Simulation summary

compound  case  method  remark  elastic stiffness coefficient c11 (Voigt notation) [GPa]  elastic stiffness coefficient c12 (Voigt notation) [GPa]  elastic stiffness coefficient c13 (Voigt notation) [GPa]  elastic stiffness coefficient c33 (Voigt notation) [GPa]  elastic stiffness coefficient c44 (Voigt notation) [GPa]
In-substituted wurtzite Al₀.₆₇Sc₀.₃₃N (16.7% cation-site substitution)  no applied stress, one SQS realization with cell contents Al₂₄Sc₁₆In₈N₄₈, uniformly poled (one domain)  r²SCAN  not checked against measurements  282  139  124  209  87
wurtzite AlN with Be on 25% of the cation sites and Ge on 25% of the cation sites  stress-free, one quasi-random Al24Be12Ge12N48 cell, single domain  r²SCAN  not checked against measurements  388  119  92  401  118
wurtzite Al₀.₇₅Sc₀.₂₅N doped with Mg on 6.25% of cation sites and charge-compensated by vacancies on 2.08% of the N sites  no applied stress, one SQS realization with cell contents Al₃₃Sc₁₂Mg₃N₄₇, uniformly poled (one domain)  r²SCAN  not checked against measurements  300  140  118  221  98
wurtzite AlN with B on 16.7% of the cation sites  (0001) film at 0% biaxial strain, one quasi-random Al40B8N48 cell, single domain  GGA-PBEsol  not checked against measurements  411  144  118  380  123